Computed values

| compound | space group | case | method | nearest-neighbour distance d_NN of Mn (neighbour: As), charge 0 [Å] | Mn dopant offset from the lattice site at q = 0 [Å] | nearest-neighbour distance d_NN of Mn (neighbour: As), charge -1 [Å] | Mn dopant offset from the lattice site at q = -1 [Å] |
|---|---|---|---|---|---|---|---|
| Al2SbAs | P-4m2 | Mn on Al's site, an ordered alloy | HSE06 | 2.53 | 0.15 | 2.55 | 0.11 |